Cu<sub>4</sub>InSbSn<sub>2</sub> in I4/mmm, #139; DFT-PBEsol (remark: without LO-TO splitting); highest-frequency Γ mode without LO–TO splitting 184 cm⁻¹
C<sub>3</sub>N<sub>2</sub>Ti<sub>6</sub> in C2/m, #12; SevenNet-l3i5 (machine-learned potential) (remark: without LO-TO splitting); highest-frequency Γ mode without LO–TO splitting 685 cm⁻¹
CdHg<sub>2</sub>STe<sub>2</sub> in I-4m2, #119; optPBE-vdW (remark: without LO-TO splitting); highest-frequency Γ mode without LO–TO splitting 197 cm⁻¹
Mg<sub>3</sub>Ni<sub>12</sub>W in P4/mmm, #123; EAM (force field) (remark: doubtful: it relaxed to a cell whose proportions differ from the given one's by over 8%; without LO-TO splitting); highest-frequency Γ mode without LO–TO splitting 404 cm⁻¹
Au<sub>2</sub>HgSSe<sub>3</sub>Si in Cm, #8; DFT (r2SCAN) (remark: doubtful: it relaxed to a cell whose proportions differ from the given one's by over 8%; without LO-TO splitting); highest-frequency Γ mode without LO–TO splitting 490 cm⁻¹
LiRh<sub>7</sub> in Fm-3m, #225; hybrid DFT (HSE06) (remark: without LO-TO splitting); highest-frequency Γ mode without LO–TO splitting 407 cm⁻¹
AsCa<sub>2</sub>Cu<sub>3</sub> in R-3m, #166; PET-OMat-S (machine-learned potential) (remark: without LO-TO splitting); highest-frequency Γ mode without LO–TO splitting 210 cm⁻¹
Cu<sub>5</sub>Rh in P2/m, #10; DFT-PBEsol (remark: without LO-TO splitting); highest-frequency Γ mode without LO–TO splitting 280 cm⁻¹
Ag2Li2TiS4 in I-42m; DFT-PBEsol (remark: without LO-TO splitting); highest-frequency Γ mode without LO–TO splitting 488 cm⁻¹
AlInS<sub>3</sub> in P6<sub>3</sub>/mmc, #194, (10-10) plane strained biaxially by +1%; DFT-PBEsol (remark: without LO-TO splitting); highest-frequency Γ mode without LO–TO splitting 452 cm⁻¹
ZnSiO3 in Pnma; SevenNet-l3i5+D3(BJ) (machine-learned potential) (remark: without LO-TO splitting); highest-frequency Γ mode without LO–TO splitting 774 cm⁻¹
Ag<sub>4</sub>LiZn<sub>4</sub> in I4/mmm, #139; DFT-PBEsol (remark: without LO-TO splitting); highest-frequency Γ mode without LO–TO splitting 402 cm⁻¹
Au<sub>5</sub>Co<sub>4</sub>In in P4/mmm, #123; MACE-MPA-0 (machine-learned potential) (remark: without LO-TO splitting); highest-frequency Γ mode without LO–TO splitting 185 cm⁻¹
LiNiSnTb in F-43m, #216; PET-OMat-S (machine-learned potential) (remark: without LO-TO splitting); highest-frequency Γ mode without LO–TO splitting 355 cm⁻¹
Ca5S4Se in C2/m; DFT-PBEsol (remark: without LO-TO splitting); highest-frequency Γ mode without LO–TO splitting 275 cm⁻¹
AsGaN<sub>4</sub>Sb<sub>4</sub> in I-4m2, #119; PET-MAD-S 1.6 (machine-learned potential) (remark: without LO-TO splitting); highest-frequency Γ mode without LO–TO splitting 644 cm⁻¹
Al<sub>2</sub>Y in Fd-3m, #227; DFT-PBEsol (remark: without LO-TO splitting); highest-frequency Γ mode without LO–TO splitting 397 cm⁻¹
BaH<sub>6</sub>Te in C2, #5; WC (remark: without LO-TO splitting); highest-frequency Γ mode without LO–TO splitting 1633 cm⁻¹
IrPd in I4<sub>1</sub>/amd, #141; SevenNet-0 (machine-learned potential) (remark: without LO-TO splitting); highest-frequency Γ mode without LO–TO splitting 173 cm⁻¹
Rh<sub>3</sub>Ta<sub>2</sub> in I4/mmm, #139; PET-OMat-S (machine-learned potential) (remark: without LO-TO splitting); highest-frequency Γ mode without LO–TO splitting 218 cm⁻¹
CdCeNi in P-62m, #189; MACE-MPA-0 (machine-learned potential) (remark: without LO-TO splitting); highest-frequency Γ mode without LO–TO splitting 176 cm⁻¹
Ga<sub>5</sub>N<sub>2</sub>P<sub>3</sub> in R3m, #160; PET-OMat-S (machine-learned potential) (remark: without LO-TO splitting); highest-frequency Γ mode without LO–TO splitting 589 cm⁻¹
FeHf<sub>2</sub>P<sub>2</sub>Pd in P-4m2, #115; DFT-PBEsol (remark: without LO-TO splitting); highest-frequency Γ mode without LO–TO splitting 324 cm⁻¹
CrNi5Cu2 in I4/mmm; DFT-PBEsol (remark: without LO-TO splitting); highest-frequency Γ mode without LO–TO splitting 297 cm⁻¹